## tetragonal Cr2Pt3 in I4/mmm, on the lattice of V2Pt3
r2SCAN+SOC results
density of states within about 0.2 eV of the Fermi level: 1.055 states/eV per atom
largest spin moment on one atom: 2.848 μB
largest orbital moment on one atom, in size: 0.065 μB

## triclinic Ag2SnGeAs2 in P1
r2SCAN meta-GGA results
calculated band gap: 0.00 eV